Simulation summary

1. Nb_Al in CuAl₂(001) (θ phase, Al termination, depth 2.3 Å): RPBE on rescaled rev-vdW-DF2 geometries (remark: the same calculation in rev-vdW-DF2 missed its lab check on pure metals) substitution energy (Nb taken from solid Nb, Al returned to solid Al) 0.42 eV, segregation energy (from the like site 4.7 Å deep, negative if this site is favored) 0.21 eV